DFT results

Q: What does PBEsol give for hexagonal V4In3 in P6/mmm (remark: not the ground state; doubtful)?
A: The D(E) averaged from about 0.2 eV below to about 0.2 eV above EF is 1.112 states/eV per atom, the G_Hill is 47.41 GPa, the Hill-averaged Young's modulus is 125.5 GPa, the single-crystal elastic constant C11 is 158.9 GPa, the single-crystal elastic constant C12 is 114.2 GPa and the single-crystal elastic constant C13 is 70.43 GPa.